Calculated properties

compound & space group & case & theory & remark & WF [eV] \\
\hline
ThRu2Ge2 & I4/mmm & (100) surface, 8.5 Å film & PBEsol & - & 4.31 \\
FePTe3 & C2/m, No. 12 & ultrathin sheet, thickness of 2 layers & RPBE & doubtful & 4.55 \\
NbMoS4 & Pmma, No. 51 & ultrathin sheet, thickness of 2 layers & PBE+D2 & - & 6.02 \\
(100)-oriented SrCu2Sb2 surface & P4/nmm, No. 129 & film 9.1 angstroms in thickness & PBEsol & - & 4.07 \\